First-principles data

* dimerized Ge(100)-(2×1) surface saturated with one H atom per dimer atom, RuO4 adsorbed, A = 1.28 nm² per cell: r2SCAN+rVV10 (remark: an electron probably moves on adsorption) closest approach of the molecule's O to any surface Ge atom 3.01 Å